First-principles data

amorphous gallium-zinc oxide (1:2 Ga:Zn), Ga atom (bonded to 4 O; 2.45 Å from the defect) at interstitial H (charge -1; as a hydroxyl; nearest metals Ga at 2.5 Å, Zn at 2.6 Å, Ga at 2.7 Å, Zn at 2.7 Å and Zn at 2.7 Å) by r2SCAN (remark: not checked against measurements; a learned potential made the glass; metals trap two of the electrons, and in HSE06 such forms are almost never as stable as charge +1; without the cell's charged background, about 0.2 eV higher per unit of positive charge; with the core hole its sign may differ) => initial-state ΔBE(Ga 1s) vs. the Ga mean in the defect-free film 0.20 eV, initial-state chemical shift of the Ga 1s XPS binding energy from the same atom's defect-free value 0.25 eV
regular O atom (as a self-trapping site) near the interface of SiO2 on the polar faces of 4H-SiC, a-SiO2, 1.0 Å from interface 1 with the Si-terminated (0001) face of 4H-SiC, 2-Si-bonded site by r2SCAN (remark: one site in one model; shallow levels aren't counted) => equilibrium defect charge for any Fermi-level position in the band gap of 4H-SiC 0.00 e
reaction AlH3(N(CH3)3)* → AlH2(N(CH3)3)* + H* on Al/Cu-terminated θ-CuAl2(101) by harmonic transition-state theory on r²SCAN+rVV10//rev-vdW-DF2 (remark: the same calculation in rev-vdW-DF2 missed its lab check on barriers; a bond is so stretched that an adsorbate may be little more than its pieces; the path may not begin at the reactant's pose; it probably has a faster way to split) => log₁₀ of the forward rate constant k_f (s⁻¹) at 200 °C 11.8, log₁₀ of the forward rate constant k_f (s⁻¹) at 300 °C 12.0, log₁₀ of the forward rate constant k_f (s⁻¹) at 400 °C 12.1
Zr in place of one Ta atom 0.9 Å below the N-terminated ε-TaN(10-11) surface by rev-vdW-DF2 => height of Zr relative to the top atomic plane of the clean surface -0.74 Å, Zr off-centering distance 0.15 Å, distance between Zr and the closest N atom 2.11 Å, distance between Zr and the closest Ta atom 2.99 Å, Bader effective charge of Zr 1.67 e, maximal displacement magnitude among host atoms 0.17 Å
c-In2O3, Ti_In-O_i complex, charge +2, spin 1/2, on the In site with 6 O at a mean 2.19 Å, about C1 symmetry, nucleus: O with 1 O at 1.31 Å, 1 Ti at 2.09 Å and 1 In at 2.29 Å, 1.31 Å from the atom with the most spin by PBEsol on HSE06 geometries => isotropic part of the ¹⁷O hyperfine tensor -15.7 MHz, anisotropic part b of the ¹⁷O hyperfine interaction (A∥ = a_iso + 2b) -62.0 MHz, ¹⁷O nuclear quadrupole coupling e²Qq/h -13.2 MHz, Voronoi atomic spin population ρ 0.364 electrons
MgO (Fm-3m), S on O's site, charge +1, spin 1/2, about D2h symmetry, nucleus: O with 6 Mg at 2.10 to 2.14 Å, 3.0 Å from the atom with the most spin, mean of 8 alike by DD-PBE0 on HSE06 geometries => isotropic part of the ¹⁷O hyperfine tensor -1.80 MHz, anisotropic part b of the ¹⁷O hyperfine interaction (A∥ = a_iso + 2b) -3.06 MHz, ¹⁷O nuclear quadrupole coupling e²Qq/h -0.57 MHz, Voronoi atomic spin population ρ 0.016 electrons
gas-phase dissociative electron attachment e⁻ + TiCl3(hfac) → TiCl2(hfac) + Cl⁻, hfac: hexafluoroacetylacetonato by ωB97M-V//ωB97X-D3(BJ) (remark: not checked against measurements) => thermodynamic threshold energy at 0 K -0.73 eV
all-amorphous HfO2-on-Al2O3 stack, O atom (bonded to 3 Al at 1.76 to 1.79 Å; 4.6 Å from the defect's centre; 3.4 Å into the amorphous Al2O3 from the interface) at an O vacancy (charge 0; 5.1 Å into the amorphous Al2O3 from the interface) in a stack by HSE06 ΔSCF (remark: atoms' shifts narrowly missed their lab check; one small model of the interface) => defect-induced shift in the O 1s binding energy of the same atom -0.16 eV
trigonal Ni2Al3 (P-3m1), Cd_Ni defect by PBEsol on r²SCAN geometries (remark: not checked against measurements) => dissolution energy of Cd with elemental bulk Cd and Ni as reference states 2.49 eV
F on O's site in amorphous In-Ga-Zn oxide (In:Ga:Zn = 1:3:2), mean over sites by HISS (remark: a learned potential made the glass; not checked against measurements; some of its traps are shallow in r2SCAN, and may ionise in a larger cell) => transition level ε(+/-) measured down from the CBM -0.08 eV
H-transfer step from adsorbed CH2CHCH2O to the Ni(111) surface, CH2CHCH2O* → CH2CHCHO* + H* by harmonic transition-state theory on rev-vdW-DF2 (remark: this method missed its lab check on barriers) => log₁₀ of the forward rate constant k_f (s⁻¹) at 200 °C 9.4, log₁₀ of the forward rate constant k_f (s⁻¹) at 300 °C 10.1, log₁₀ of the forward rate constant k_f (s⁻¹) at 400 °C 10.6, log10 k_b (s⁻¹ per site, unit coverages) at 300 °C 5.2
ferroelectric orthorhombic HfO2, N_O-H_i complex, charge +1, spin 1/2, on the O site with 3 Hf at a mean 2.10 Å, about C1 symmetry, nucleus: Hf with 6 O at 2.02 to 2.21 Å and 1 N at 2.49 Å, 2.49 Å from the atom with the most spin by DD-PBE0 on HSE06 geometries (remark: this charge is never the stable one; the electron may be partly the host's own; the isotropic part lacks core polarization) => isotropic hyperfine coupling constant of ¹⁷⁷Hf 9.80 MHz, dipolar ¹⁷⁷Hf hyperfine coupling constant T (A∥ = a_iso + 2T) 7.45 MHz